Simulation summary

Q: What does r2SCAN+D4 give for rhombohedral Ga4Al3P3Sb4 (R3m, #160)?
A: The mean atomic volume is 25 A^3/atom.

Q: What does PET-MAD-S 1.6 (machine-learned potential) give for orthorhombic intermetallic Ba2MgBi2 (Cmc2_1, #36)?
A: The mean atomic volume is 41 A^3/atom.